Formula, Symmetry, Theory, Remark, Magnetic moment [μ_B/atom]
ordered Hf0.5Ti0.5NiSi, No. 11, PBE, -, 0.00
Bi2SeS2, P-3m1, r2SCAN, -, 0.00
HgF2, No. 189, PBE, -, 0.00
Cu2BiO4, No. 88, r2SCAN+rVV10, -, 0.00
NaNO3, No. 63, r2SCAN, -, 0.00
Bi2CaCl2, No. 166, r2SCAN+rVV10, -, 0.00
Tl3Zr4Lu, No. 140, r2SCAN, -, 0.38
alpha-AlNaH4, -, r2SCAN, -, 0.00
Ni2In-type CoMnSi, No. 194, r2SCAN+rVV10, -, 0.00
PtMg, No. 221, PBE, -, 0.00
Pa2GeAsTe2, P42/mmc, r2SCAN, -, 0.00
AgMg2AlS4, Pnma, HSEsol, -, 0.00
Bi2SrO4Cl, No. 123, r2SCAN+rVV10, the magnetic order is undecided, 0.12
CuOs3Ta4, No. 229, PBE, -, 0.00
Cu2Ti2ScSi3, No. 63, PBE, -, 0.00
ScB2C, No. 55, r2SCAN, -, 0.00
Cr2CuB2O10, No. 5, PBE, -, 0.07
AlBe2Sr2LiO6, No. 164, r2SCAN, -, 0.00
CdCrO4, I41/amd, PBE, -, 0.00
Li3BH4I2, No. 36, PBE, -, 0.00
VAgCs2Cl6, No. 164, r2SCAN+rVV10, the magnetic order is undecided, 0.20
h-Al2Ti, -, r2SCAN, -, 0.00
TlNa3Br4, No. 47, r2SCAN+rVV10, -, 0.00
MnWO4, C2/m, r2SCAN+rVV10, -, 0.00
K2Lu2Bi2F, I4/mmm, r2SCAN, -, 0.00
YPb2AgSe4, No. 12, r2SCAN+rVV10, -, 0.00
Na2Ca(OH)2S·6H2O, No. 99, r2SCAN+rVV10, -, 0.00
Be2Co3P, No. 164, r2SCAN, -, 0.00
CuCd2GaTe4, I-42m, r2SCAN+rVV10, -, 0.00
K3Cr4O8, R-3m, PBE, -, 0.73
Co2Fe3W4Si3, No. 38, r2SCAN, -, 0.62
Bi4SnTe7, P-3m1, rev-vdW-DF2, -, 0.00